Calculated properties

orthorhombic K2Rb3AuO2Te [Pmm2] / OFR2 / K5AuO2Te–Rb5AuO2Te mixing energy (P4/mmm endmembers as reference): 8.655 meV/atom